Simulation summary

NaLiH4O2BrI (Pm) / r2SCAN+D3(BJ)-ATM (remark: doubtful: the cell and its end members may not have kept one structure) / alloy formation enthalpy from the Pmm2 parent compounds Li2H4O2BrI and Na2H4O2BrI -0.868 meV/atom